- O-covered Ir(111) (0.25 ML, fcc sites, 2×2), Cl atom (bonded to 2 Ir of the surface) of reacted SiMeCl3 (split into CH3Cl2Si (on Ir and O) and Cl (on Ir)), θ = 0.98 nm⁻²: r2SCAN+rVV10 (remark: other products may be lower) minimum Cl–Ir bond distance to the substrate 2.43 Å, maximum bond length r_max(Cl–Ir_surf) 2.44 Å, height relative to the topmost heavy atom of the surface before adsorption 0.8 Å